Calculated properties

Crystal & System & Method & Remark & Result \\
\hline
CH$_{2}$C(CH)OH adsorbed on the Ru (10$\bar{1}$1) facet & - & rev-vdW-DF2 & - & minimum adsorbate–surface C–Ru distance 2.05 Å; minimum adsorbate–surface H–Ru distance 1.98 Å; r$_{max}$(C–H), adsorbate-internal bonds 1.15 Å; longest C-C bond length in the adsorbate 1.46 Å; C–O bond length in the adsorbate 1.36 Å; O–H bond length in the adsorbate 0.98 Å \\
HCOOH on the bare RuAl(110) surface & molecularly adsorbed at 1.00 per nm² & vdW-DF2 & at best metastable, as a reacted form is lower in r2SCAN+rVV10 & shortest C-Ru bond length between adsorbate and surface 2.12 Å \\
CH$_{3}$NC(CH$_{3}$)NCH$_{2}$ adsorbate on Ru/Si-terminated RuSi(110) in the CsCl structure & - & rev-vdW-DF2 & - & minimum adsorbate–surface C–Ru distance 2.21 Å; minimum adsorbate–surface N–Ru distance 2.09 Å; minimum adsorbate–surface N–Si distance 1.85 Å; r$_{max}$(C–N), adsorbate-internal bonds 1.46 Å; length of the C–C bond in the adsorbed state 1.50 Å \\
(3-aminopropyl)triethoxysilane adsorbed on bare RuO2(110) & molecularly adsorbed at 0.85 per nm² & r2SCAN+rVV10 & the slab's magnetism is unchecked; the slab's magnetism is probably much exaggerated; at best metastable, as a reacted form is lower in r2SCAN+rVV10 & shortest C-Ru bond length between adsorbate and surface 2.57 Å; shortest O-Ru bond length between adsorbate and surface 2.25 Å; shortest N-Ru bond length between adsorbate and surface 2.16 Å; shortest H-Ru bond length between adsorbate and surface 2.06 Å; minimum H-bond length, adsorbate N-H···O (H···acceptor distance) 2.10 Å; largest change in silicon-oxygen bond length on adsorption 0.069 Å \\